We ran r2SCAN+U (on a learned potential's structures, which DFT didn't relax again where its forces were small, with any size correction from that potential's own relaxations) on orthorhombic MnF$_2$ (Pca2$_1$, no. 29) (ion: F, by: vacancy, directions: 1) (remark: here with no correction for the supercell's size) and found that its F vacancy migration barrier along the lowest-energy path is 0.23 eV.

When PrClF2 (P21/m) (ion: F, by: vacancy, directions: 1) is calculated with r2SCAN+rVV10 (on a learned potential's structures, which DFT didn't relax again where its forces were small, with any size correction from that potential's own relaxations), the F vacancy migration barrier along the lowest-energy path is 0.11 eV.